Computed values

Formula; Space group; System; Method; Remark; Result
Ta3Mo3S5NSe6; -; two-dimensional structure, middle dopant pair; r2SCAN+SOC; doubtful: it includes the strain energy of another functional's geometry; E_int of the pair (< 0 for attraction) -0.521 eV
Fe6Co5Ni; P-3m1, #164; -; GGA-PBEsol; -; "density of states within about 0.4 eV of the Fermi energy 0.954 states/eV per atom; spin polarization near EF -66.97 %; max. atomic spin moment ms 2.753 Bohr magnetons"
Sc3ZrGa12; P4/mmm, #123; neutral Ga vacancy (site 3 of 5), 32-atom supercell, elemental reference states; GGA-PBEsol; -; ΔEf 0.86 eV
MgSnSi2O6(001) surface; C2/c, #15; film 10.3 angstroms in thickness; r²SCAN; -; calculated smallest direct gap 3.262 eV
Rb2NbF2Br4; C2/m, #12; -; GGA-PBEsol; doubtful: a missing or small moment may come from starting with too little spin, or none; density of states within about 0.2 eV of the Fermi energy 0.479 states/eV per atom
Cr4CoGaS8; F-43m; -; r²SCAN; -; max. atomic spin moment ms 2.830 Bohr magnetons
Np2Ni2In(100) surface; P4/mbm, #127; film 10.5 angstroms in thickness; HSE; not the ground state; electron work function 3.08 eV
Pd3Au3Cu2; Immm, #71; -; rev-vdW-DF2; doubtful: it includes the strain energy of another functional's geometry; E_form -0.12 eV/atom
cubic MgO2(110) surface; -; film 3.4 angstroms in thickness; r²SCAN; -; electron affinity 2.56 eV
Pt3GaO8; R-3m, #166; substitutional Ge impurity at the Ga site, 1 out of 4; BEEF-vdW; -; density of states within about 0.4 eV of the Fermi energy 0.574 states/eV per atom
InGa2Al2P3Sb2; C2, #5; -; PBEsol+D3(BJ); doubtful: it includes the strain energy of another functional's geometry; alloy formation enthalpy from the Imm2 parent compounds In3Al2P3Sb2 and Ga3Al2P3Sb2 2.853 meV atom⁻¹
RbPtO6I; P312; -; MACE-MPA-0 (machine-learned potential); -; lowest Γ-point phonon frequency excluding acoustic modes (imaginary reported as negative) 59.73 cm⁻¹
Ta5Nb2MoC8; Pm, #6; -; PET-OMAD-S (machine-learned potential); -; "VRH shear modulus G 135.0 GPa; E_Hill 347.7 GPa; highest zone-center phonon frequency of the computed cell 658.0 cm⁻¹; alloy formation enthalpy from the Fmm2 parent compounds Ta3NbC4 and NbMo3C4 -6.121 meV atom⁻¹; VRH Poisson's ratio 0.288; speed of sound (longitudinal, polycrystalline) 6.163 km s⁻¹"
Be12Mo; I4/mmm, #139; neutral antisite Be on the Mo sublattice, supercell of 52 atoms, under molybdenum-rich conditions; GGA-PBEsol; -; ΔEf 2.92 eV
MgCd4Se2Te3; R3m; -; r²SCAN; -; hole conductivity effective mass (directional harmonic mean) 0.312 mₑ
Mg2Pd3Sb; P-3m1, #164; neutral antisite Mg on the Sb sublattice, 36 atoms per supercell; LAK; -; density of states within about 0.4 eV of the Fermi energy 0.330 states/eV per atom